{"compound": "NaAgGa2Te4", "space_group": "I-4", "method": "AK13", "mean electron mass [electron masses]": 0.26}
{"compound": "Pt2Te2Se3S5", "space_group": "P1, #1", "method": "AK13", "remark": "doubtful", "hole mass (harmonic mean over directions) [m_e]": 1.084}
{"compound": "AuAgSn2", "space_group": "P21/m, #11", "system": "(010) slab, film thickness 6.5 Å", "method": "BEEF-vdW", "remark": "doubtful", "density of states within about 0.2 eV of the Fermi level [states/eV per atom]": 0.405}
{"compound": "BaSr2Zn", "space_group": "P4mm, #99", "method": "PBEsol", "remark": "doubtful", "mean Fermi velocity [10⁵ m/s]": 2.873}
{"compound": "Zr3HfTi2Pd6", "space_group": "Cmmm, #65", "method": "r2SCAN", "bulk modulus [GPa]": 150}
{"compound": "LaY5Al4", "space_group": "P4/mmm, #123", "system": "(110) slab, film thickness 7.5 Å", "method": "PBEsol", "remark": "doubtful: the cell's symmetry or starting geometry may have kept it from a lower structure", "work function [eV]": 3.45}
{"compound": "CoGeTe", "space_group": "Pbca, #61", "system": "(001) slab, film thickness 11.0 Å", "method": "r²SCAN+rVV10", "electron affinity [eV]": 4.79}
{"compound": "HfZrSbAs", "space_group": "P-6m2, #187", "method": "HSE12", "density of states within about 0.4 eV of the Fermi level [states/eV per atom]": 0.218}